Simulation summary

Within PBEsol+DMFT, the Sr2MnO3Cl(100) surface in #129 (t_film = 5.8 Å) is found to have a calculated band gap E_g of 1.17 eV.
the Zr2NbAu(110) surface in #123 (t_film = 7.3 Å) was studied in r²SCAN+SOC, where its workfunction equals 4.08 eV.
Neutral Sb(i) in CsKAgSb in #11 (cell size N_atoms = 32) was studied in BEEF-vdW, where its calculated largest gap near E_F equals 0.634 eV and its calculated energy of the lowest unoccupied state relative to the highest occupied state equals 0.000 eV.
TaAg2Cu in #123 was studied in r²SCAN, where its cell volume per atom equals 15.9 Å3/atom.